As measured, bulk BaTiO3 (P4mm) has a band gap of 3.4 eV (bulk). According to GAM, the barium titanate (001) surface (C2/m, No. 12) (12.1 Å thin film) has a calculated energy band gap of 3.44 eV. At the DFT-LDA level, 1T-NbTe2 (P-3m1) shows a density of states N(E) averaged over approximately E_F ± 0.4 eV of 0.625 states/eV per atom. At the HSE06 hybrid DFT level, the (11-20) surface of Pb2Cd2SnSe5 (R-3m) (4.2 Å film) shows an electron affinity (EA) of 3.26 eV. At the DFT (PBEsol) level, a neutral Ga-site vacancy (VGa) (site 2 of 2) in Al2Ga2SrBa (P4mm, No. 99) (periodic cell with 24 atoms) shows a density of states N(E) averaged over approximately E_F ± 0.4 eV of 0.481 states/eV per atom.